crystal & symmetry & method & effective hole mass along the crystallographic c axis [m_e] & a-axis hole mass m_h,a [m_e] & b-axis hole effective mass [m_e] \\
\hline
orthorhombic YMgO(BO3) & Pnma & r2SCAN meta-GGA & 2.0 & 2.2 & 8.0 \\